Relaxed structures from a DFT study of Ga on Zn's site next to N on O's site in ZnO (P63mc)

They can include metastable forms, forms that only their symmetry keeps from distorting, and reference structures, such as a clean host or a free molecule. Many lattices were held, and may come from another functional. Learned potentials proposed many of the starting structures, and made any amorphous part.

A supercell with the defect (1 Ga, 1 N, 35 O and 35 Zn atoms), relaxed in r2SCAN:
72
Lattice="1.6177 -8.4059 -5.2115 -1.6177 8.4059 -5.2115 9.7063 0 -5.2115" pbc="T T T"
O 8.087 -0.939 -13.664
Zn 9.702 -1.867 -13.03
Zn 8.088 0.928 -13.038
O 8.115 -4.648 -11.054
O 6.468 -1.889 -11.057
O 4.849 0.933 -11.106
O 8.1 0.92 -11.056
O 6.47 3.739 -11.054
O 9.722 -1.841 -11.05
O 8.09 6.547 -11.046
Zn 6.464 1.861 -10.453
Zn 6.49 -3.749 -10.43
Zn 9.721 -3.719 -10.424
Zn 1.619 -0.932 -10.412
Zn 4.855 -0.926 -10.447
Zn 8.08 -0.945 -10.418
Zn 3.249 1.857 -10.431
Zn 4.852 4.664 -10.415
Zn 8.075 4.679 -10.42
O 6.466 -3.737 -8.457
O 4.855 -0.933 -8.482
O 3.233 1.867 -8.469
O 6.47 1.862 -8.487
O 8.108 -6.518 -8.431
O 3.227 -3.732 -8.441
O 9.714 -3.72 -8.445
O 1.621 -0.927 -8.429
O 8.084 -0.934 -8.441
O 0.011 1.862 -8.432
O 1.622 4.658 -8.428
O 4.849 4.652 -8.432
O 8.087 4.672 -8.443
Zn 6.488 -7.479 -7.873
Zn 1.61 -4.665 -7.803
Zn 8.094 -4.655 -7.82
Zn 4.85 -4.646 -7.815
Zn 3.254 -1.856 -7.81
Zn 6.457 -1.862 -7.816
Zn 9.707 -1.856 -7.812
Zn 1.633 0.941 -7.826
Zn 4.861 0.929 -7.758
Zn 8.068 0.938 -7.813
Zn -0.008 3.734 -7.817
Zn 3.237 3.718 -7.826
Zn 6.476 3.711 -7.817
Zn 1.616 6.534 -7.82
Zn 4.854 6.53 -7.828
O 4.858 -4.683 -5.852
O 3.242 -7.474 -5.848
O 1.627 -4.673 -5.828
O 3.236 -1.893 -5.836
O 6.466 -1.887 -5.838
O 8.098 0.944 -5.837
O 1.671 1 -5.799
N 4.803 0.969 -5.813
O -0.011 3.737 -5.838
O 3.206 3.661 -5.799
O 1.613 6.528 -5.839
Zn 1.618 -6.54 -5.204
Zn 3.248 -3.745 -5.201
Zn 1.642 -0.938 -5.216
Zn 4.856 -0.88 -5.23
Zn 8.071 -0.927 -5.223
Ga 3.283 1.843 -5.229
Zn -0.029 1.88 -5.2
Zn 6.428 1.852 -5.228
Zn 1.588 4.679 -5.199
O 3.207 1.886 -3.32
O 4.85 -0.955 -3.221
O 1.622 -0.923 -3.241
O -0.008 1.873 -3.23
Zn 1.596 0.933 -2.601

A supercell with the defect (1 Ga, 1 N, 35 O and 35 Zn atoms), relaxed in HSE06:
72
Lattice="1.6177 -8.4059 -5.2115 -1.6177 8.4059 -5.2115 9.7063 0 -5.2115" pbc="T T T"
O 8.086 -0.939 -13.661
Zn 9.702 -1.867 -13.03
Zn 8.09 0.929 -13.038
O 8.113 -4.647 -11.053
O 6.467 -1.889 -11.055
O 4.85 0.932 -11.106
O 8.102 0.923 -11.055
O 6.469 3.74 -11.052
O 9.722 -1.84 -11.048
O 8.089 6.547 -11.045
Zn 6.465 1.861 -10.453
Zn 6.49 -3.749 -10.429
Zn 9.719 -3.72 -10.425
Zn 1.618 -0.932 -10.414
Zn 4.853 -0.927 -10.447
Zn 8.081 -0.943 -10.42
Zn 3.251 1.857 -10.433
Zn 4.851 4.667 -10.418
Zn 8.076 4.679 -10.42
O 6.466 -3.738 -8.455
O 4.854 -0.933 -8.48
O 3.232 1.868 -8.471
O 6.471 1.863 -8.484
O 8.109 -6.519 -8.429
O 3.228 -3.733 -8.441
O 9.714 -3.721 -8.444
O 1.62 -0.926 -8.429
O 8.084 -0.935 -8.442
O 0.013 1.862 -8.432
O 1.623 4.658 -8.428
O 4.848 4.653 -8.432
O 8.088 4.672 -8.442
Zn 6.489 -7.48 -7.876
Zn 1.611 -4.665 -7.803
Zn 8.094 -4.658 -7.82
Zn 4.849 -4.648 -7.818
Zn 3.253 -1.856 -7.811
Zn 6.457 -1.862 -7.818
Zn 9.705 -1.857 -7.813
Zn 1.635 0.94 -7.827
Zn 4.86 0.931 -7.757
Zn 8.069 0.937 -7.814
Zn -0.007 3.734 -7.819
Zn 3.238 3.716 -7.827
Zn 6.475 3.712 -7.818
Zn 1.616 6.532 -7.819
Zn 4.853 6.529 -7.827
O 4.857 -4.683 -5.853
O 3.243 -7.473 -5.849
O 1.626 -4.672 -5.827
O 3.233 -1.892 -5.835
O 6.465 -1.884 -5.838
O 8.099 0.943 -5.836
O 1.677 1.003 -5.796
N 4.796 0.973 -5.809
O -0.01 3.738 -5.838
O 3.207 3.654 -5.796
O 1.612 6.526 -5.837
Zn 1.619 -6.54 -5.207
Zn 3.247 -3.744 -5.203
Zn 1.642 -0.936 -5.215
Zn 4.853 -0.878 -5.231
Zn 8.071 -0.927 -5.222
Ga 3.283 1.843 -5.229
Zn -0.025 1.882 -5.2
Zn 6.427 1.852 -5.23
Zn 1.59 4.676 -5.199
O 3.207 1.885 -3.327
O 4.849 -0.956 -3.219
O 1.621 -0.925 -3.238
O -0.006 1.873 -3.229
Zn 1.597 0.932 -2.604

A supercell with the defect (1 Ga, 1 N, 35 O and 35 Zn atoms), relaxed in PBEsol:
72
Lattice="1.6177 -8.4059 -5.2115 -1.6177 8.4059 -5.2115 9.7063 0 -5.2115" pbc="T T T"
O 8.087 -0.939 -13.663
Zn 9.702 -1.868 -13.028
Zn 8.089 0.929 -13.038
O 8.115 -4.649 -11.053
O 6.469 -1.889 -11.057
O 4.85 0.932 -11.104
O 8.1 0.922 -11.057
O 6.47 3.739 -11.054
O 9.722 -1.841 -11.049
O 8.089 6.547 -11.046
Zn 6.465 1.862 -10.452
Zn 6.492 -3.748 -10.429
Zn 9.72 -3.719 -10.423
Zn 1.618 -0.932 -10.412
Zn 4.855 -0.928 -10.446
Zn 8.081 -0.943 -10.418
Zn 3.25 1.857 -10.43
Zn 4.852 4.667 -10.416
Zn 8.076 4.68 -10.419
O 6.466 -3.737 -8.456
O 4.855 -0.931 -8.482
O 3.234 1.866 -8.469
O 6.468 1.861 -8.486
O 8.107 -6.52 -8.433
O 3.227 -3.732 -8.441
O 9.713 -3.721 -8.445
O 1.621 -0.928 -8.43
O 8.084 -0.934 -8.442
O 0.011 1.862 -8.434
O 1.622 4.659 -8.43
O 4.849 4.653 -8.433
O 8.087 4.671 -8.443
Zn 6.489 -7.48 -7.869
Zn 1.611 -4.665 -7.802
Zn 8.094 -4.658 -7.82
Zn 4.849 -4.647 -7.816
Zn 3.255 -1.855 -7.809
Zn 6.457 -1.862 -7.816
Zn 9.705 -1.857 -7.811
Zn 1.633 0.939 -7.827
Zn 4.861 0.929 -7.755
Zn 8.068 0.938 -7.811
Zn -0.007 3.734 -7.818
Zn 3.237 3.717 -7.827
Zn 6.475 3.711 -7.816
Zn 1.616 6.533 -7.819
Zn 4.854 6.529 -7.827
O 4.858 -4.683 -5.852
O 3.242 -7.474 -5.849
O 1.626 -4.672 -5.828
O 3.237 -1.892 -5.836
O 6.464 -1.884 -5.839
O 8.097 0.944 -5.836
O 1.669 0.998 -5.801
N 4.803 0.969 -5.815
O -0.01 3.738 -5.839
O 3.208 3.664 -5.801
O 1.613 6.528 -5.839
Zn 1.618 -6.54 -5.206
Zn 3.248 -3.745 -5.202
Zn 1.643 -0.938 -5.215
Zn 4.855 -0.875 -5.231
Zn 8.071 -0.926 -5.222
Ga 3.282 1.844 -5.23
Zn 6.424 1.85 -5.23
Zn -0.028 1.882 -5.198
Zn 1.589 4.679 -5.198
O 3.209 1.884 -3.319
O 4.85 -0.955 -3.223
O 1.621 -0.925 -3.24
O -0.008 1.873 -3.229
Zn 1.596 0.932 -2.601

A supercell with the defect (1 Ga, 1 N, 35 O and 35 Zn atoms), relaxed in RPBE:
72
Lattice="1.6177 -8.4059 -5.2115 -1.6177 8.4059 -5.2115 9.7063 0 -5.2115" pbc="T T T"
O 8.087 -0.94 -13.667
Zn 9.701 -1.869 -13.029
Zn 8.088 0.927 -13.041
O 8.119 -4.649 -11.053
O 6.468 -1.891 -11.059
O 4.848 0.932 -11.114
O 8.1 0.918 -11.058
O 6.47 3.74 -11.054
O 9.723 -1.836 -11.049
O 8.09 6.55 -11.044
Zn 4.855 -0.925 -10.454
Zn 6.464 1.859 -10.461
Zn 6.489 -3.753 -10.434
Zn 9.723 -3.714 -10.424
Zn 1.619 -0.932 -10.407
Zn 8.078 -0.947 -10.416
Zn 3.253 1.853 -10.429
Zn 4.851 4.664 -10.412
Zn 8.075 4.681 -10.419
O 6.464 -3.737 -8.459
O 4.855 -0.928 -8.487
O 3.237 1.863 -8.467
O 6.466 1.858 -8.493
O 8.11 -6.515 -8.433
O 3.227 -3.732 -8.439
O 9.714 -3.717 -8.444
O 1.622 -0.93 -8.425
O 8.083 -0.934 -8.44
O 0.012 1.861 -8.431
O 1.622 4.657 -8.425
O 4.85 4.65 -8.429
O 8.086 4.67 -8.442
Zn 6.487 -7.477 -7.882
Zn 1.611 -4.664 -7.799
Zn 8.093 -4.651 -7.821
Zn 4.85 -4.648 -7.814
Zn 3.259 -1.855 -7.808
Zn 6.454 -1.863 -7.818
Zn 9.708 -1.852 -7.81
Zn 1.635 0.938 -7.822
Zn 4.864 0.928 -7.753
Zn 8.065 0.939 -7.812
Zn -0.01 3.733 -7.818
Zn 3.237 3.715 -7.823
Zn 6.476 3.705 -7.817
Zn 1.614 6.534 -7.82
Zn 4.855 6.529 -7.829
O 3.243 -7.474 -5.846
O 1.628 -4.672 -5.824
O 4.859 -4.686 -5.85
O 3.24 -1.893 -5.833
O 6.462 -1.887 -5.839
O 8.097 0.947 -5.835
O 1.667 1.002 -5.798
N 4.804 0.971 -5.812
O -0.012 3.737 -5.838
O 3.204 3.664 -5.798
O 1.612 6.528 -5.839
Zn 1.62 -6.54 -5.203
Zn 3.251 -3.746 -5.197
Zn 1.646 -0.933 -5.219
Zn 4.856 -0.874 -5.232
Zn 8.069 -0.926 -5.227
Ga 3.284 1.843 -5.231
Zn -0.032 1.881 -5.197
Zn 6.426 1.852 -5.229
Zn 1.588 4.679 -5.197
O 3.206 1.886 -3.319
O 4.849 -0.957 -3.224
O 1.622 -0.922 -3.242
O -0.01 1.873 -3.227
Zn 1.596 0.934 -2.598
